## monoclinic zirconia (P21/c), F_i–Nb_Zr pair, charge -2, spin 1, about C1 symmetry, nucleus: Zr with 7 O at 2.08 to 2.25 Å, 3.51 Å from the atom with the most spin
r2SCAN on HSE06 geometries results
Voronoi atomic spin population ρ: 0.010 electrons

## ordered Hf0.5Zr0.5O2 (Pc), Si_Hf–C_O pair, polar orthorhombic phase, Hf and Zr in alternate (001) planes, charge +1, spin 1/2, on the O site with 2 Hf and 1 Zr at a mean 2.11 Å, about C1 symmetry, nucleus: C with 1 O at 1.44 Å, 1 Si at 1.85 Å and 1 Zr at 2.45 Å, part of the defect and with the most spin
r2SCAN on HSE06 geometries results
Voronoi atomic spin population ρ: 0.746 electrons

## monoclinic HfO2 (P21/c), Y on Hf's site next to interstitial H, charge -1, spin 1/2, about C1 symmetry, nucleus: Hf with 7 O at 2.05 to 2.24 Å, 3.54 Å from the atom with the most spin
DD-PBE0 on HSE06 geometries results
remark: this charge is never the stable one
Voronoi atomic spin population ρ: 0.011 electrons

## wurtzite aluminum nitride, Zr_Al–S_N pair, charge 0, spin 1, about C3v symmetry, nucleus: Zr with 4 N at 2.12 to 2.46 Å and 1 S at 2.43 Å, part of the defect and with the most spin
HSE06 results
Voronoi atomic spin population ρ: 1.044 electrons
integrated s spin density inside the atomic PAW sphere: 0.059 electrons
integrated p spin density inside the atomic PAW sphere: -0.004 electrons
d-orbital spin population in the atom's PAW sphere: 0.688 electrons
f-orbital spin population in the atom's PAW sphere: 0.001 electrons

## wurtzite gallium nitride, F_i–In_Ga pair, charge 0, spin 1/2, about C1 symmetry, nucleus: In with 4 N at 2.12 to 2.14 Å, part of the defect, 3.44 Å from the atom with the most spin
DD-PBE0 on HSE06 geometries results
remark: this charge is never the stable one
Voronoi atomic spin population ρ: 0.000 electrons

## diamond cubic silicon (Fd-3m), Se_Si–B_Si pair, charge 0, spin 1/2, about Cs symmetry, nucleus: Si with 3 Si at 2.34 to 2.35 Å and 1 Se at 2.51 Å, 4.02 Å from the atom with the most spin
DD-PBE0 on HSE06 geometries results
remark: probably depends on the cell's size
Voronoi atomic spin population ρ: 0.091 electrons

## hexagonal lanthanum oxide, H_i–Sr_La pair, charge -1, spin 1/2, about Cs symmetry, nucleus: La with 7 O at 2.32 to 2.81 Å, 4.76 Å from the atom with the most spin
r2SCAN on HSE06 geometries results
remark: this charge is never the stable one
Voronoi atomic spin population ρ: 0.004 electrons

## rutile tin dioxide, Co_Sn, charge 0, spin 1/2, about D2h symmetry, nucleus: Sn with 6 O at 2.06 to 2.07 Å, 5.85 Å from the atom with the most spin, mean of 4 alike
r2SCAN on HSE06 geometries results
Voronoi atomic spin population ρ: 0.000 electrons

## sinoite (disilicon dinitride oxide), Mn_Si, charge -2, spin 5/2, about C1 symmetry, nucleus: Si with 1 O at 1.56 Å and 3 N at 1.75 Å, 3.13 Å from the atom with the most spin
DD-PBE0 on HSE06 geometries results
Voronoi atomic spin population ρ: 0.011 electrons

## diamond-cubic germanium (Fd-3m), V_Ge–S_Ge pair, at the measured lattice, charge +1, spin 1/2, about Cs symmetry, nucleus: Ge with 3 Ge at 2.46 to 2.48 Å, with the most spin
DD-PBE0 on HSE06 geometries results
remark: probably depends on the cell's size; sensitive to the k-mesh
Voronoi atomic spin population ρ: 0.252 electrons

## 4H-silicon carbide, Cl_C–Al_Si pair, 4H polytype, charge +1, spin 1/2, on the hexagonal site of C and the hexagonal site of Si, about Cs symmetry, nucleus: Si with 4 C at 1.89 to 1.91 Å and 1 Si at 2.64 Å, 2.64 Å from the atom with the most spin
DD-PBE0 on HSE06 geometries results
Voronoi atomic spin population ρ: 0.051 electrons

## rutile (titanium dioxide), Pd_Ti, charge -2, spin 1, about D2h symmetry, nucleus: Ti with 6 O at 1.86 to 2.00 Å, 3.57 Å from the atom with the most spin, mean of 4 alike
DD-PBE0 on HSE06 geometries results
Voronoi atomic spin population ρ: 0.031 electrons

## α-quartz SiO2 (P3221), Mg on Si's site next to interstitial Cu, charge +2, spin 3/2, about C1 symmetry, nucleus: Cu with 3 O at 1.85 to 1.94 Å, part of the defect, 3.95 Å from the atom with the most spin
DD-PBE0 on HSE06 geometries results
Voronoi atomic spin population ρ: 0.844 electrons

## zincblende gallium arsenide, V_As–C_As pair, charge +1, spin 1/2, about Cs symmetry, nucleus: Ga with 3 As at 2.44 to 2.45 Å, with the most spin
DD-PBE0 on HSE06 geometries results
remark: this charge is never the stable one
Voronoi atomic spin population ρ: 0.340 electrons

## zircon-type hafnium silicate, Cu_Hf, charge 0, spin 3/2, about Cs symmetry, nucleus: Si with 4 O at 1.57 to 1.67 Å, 3.49 Å from the atom with the most spin
DD-PBE0 on HSE06 geometries results
remark: a lower, rearranged state exists; the ground state is unsure
Voronoi atomic spin population ρ: -0.014 electrons

## zinc-blende SiGe (F-43m), interstitial Co, an ordered alloy, charge +1, spin 1, about Td symmetry, nucleus: Ge with 4 Si at 2.40 Å, 4.86 Å from the atom with the most spin, mean of 4 alike
r2SCAN on HSE06 geometries results
Voronoi atomic spin population ρ: -0.002 electrons

## diamond (carbon), C_i–Ge_C pair, charge -1, spin 1/2, about Cs symmetry, nucleus: C with 4 C at 1.38 to 1.55 Å, 1.38 Å from the atom with the most spin
r2SCAN on HSE06 geometries results
Voronoi atomic spin population ρ: -0.002 electrons

## alpha-alumina (R-3c), La_Al–C_O pair, charge +1, spin 1/2, about C1 symmetry, nucleus: La with 9 O at 2.16 to 2.99 Å and 1 C at 2.38 Å, part of the defect, 2.38 Å from the atom with the most spin
DD-PBE0 on HSE06 geometries results
remark: this charge is never the stable one
Voronoi atomic spin population ρ: 0.011 electrons